Calculated properties

* hydroxylated monoclinic HfO2(-111), with 2.3 terminal OH and 2.3 bridging OH per nm², Si atom (bonded to C and 3 Cl, and to O of the surface) of intact adsorbed Si(nPr)Cl3, coverage 0.76 per nm²: HSE06 ΔSCF on r2SCAN+rVV10 geometries (remark: not checked against measurements; at best metastable, as a reacted form is lower) core-level Si 2p3/2 binding-energy shift (relative to Si bonded to C and 3 Cl in gaseous Si(nPr)Cl3) -0.86 eV
* dried amorphous SiO2, with strained, exposed Si and 1.4 free OH per nm², reaction SiH3Me → SiCH5* + H* (SiH3Me = methylsilane), 1.45 nm² cell, gas at 10 Pa: transition-state theory on rev-vdW-DF2//r2SCAN+rVV10 (remark: this method missed its lab check on sticking probabilities; one patch of a glass that a learned potential made; the product can fall back, so it assumes a further step that takes 1 s; the slab has a lower form; with estimated vibrations) log10 of the net turnover frequency in s⁻¹ at 150 °C, neglecting competing reactions -0.7, log10 of the net turnover frequency in s⁻¹ at 250 °C, neglecting competing reactions -0.7, log10 of the net turnover frequency in s⁻¹ at 350 °C, neglecting competing reactions -2.4, log10 of the net turnover frequency in s⁻¹ at 450 °C, neglecting competing reactions -3.8